Q: What does PET-OMat-S (machine-learned potential) give for Co1 Ni1 Sn4 (R3̄m, rhombohedral)?
A: The formation enthalpy is -0.13 eV per atom.

Task: estimate the PBEsol result for Cd1 Mn1 Te2 (P4/mmm, tetragonal) (remark: not the ground state).
Answer: formation enthalpy -0.07 eV per atom

Task: estimate the SevenNet-l3i5 (machine-learned potential) result for LiInTe₂ (lithium indium ditelluride) (R3̄m, rhombohedral).
Answer: formation enthalpy -0.53 eV per atom

Task: estimate the PBEsol result for cubic lead(II) zirconate (Pm3̄m, cubic) (started as Pm-3m).
Answer: formation enthalpy -2.49 eV per atom

Q: What does PBEsol give for C1 N1 Nb1 Ti1 (P4/mmm, tetragonal)?
A: The formation enthalpy is -1.24 eV per atom.

Q: What does PBE give for AlTaO₄ (aluminum orthotantalate) (Cmmm, orthorhombic) (remark: doubtful: it includes the strain energy of another functional's geometry)?
A: The formation enthalpy is -2.83 eV per atom.

Q: What does PET-OMAD-S (machine-learned potential) give for Al1 Ga3 N8 Sc4 (Pm, monoclinic)?
A: The formation enthalpy is -1.26 eV per atom.

Task: estimate the PBE result for WHfS4 (P3m1) (remark: doubtful: it includes the strain energy of another functional's geometry).
Answer: formation enthalpy -1.04 eV per atom

Task: estimate the PET-OMAD-S (machine-learned potential) result for C2 Si1 Zr1 (Pm, monoclinic).
Answer: formation enthalpy -0.12 eV per atom

Task: estimate the PBEsol result for Cs2 Ga1 I6 Li1 (P4/mmm, tetragonal).
Answer: formation enthalpy -1.19 eV per atom

Task: estimate the r²SCAN result for Ni4 Pt3 Ru1 Si8 (Pm, monoclinic) (remark: doubtful: it includes the strain energy of another functional's geometry).
Answer: formation enthalpy -0.57 eV per atom

Task: estimate the PBE result for Ta5MoC6 (P-3m1).
Answer: formation enthalpy -0.53 eV per atom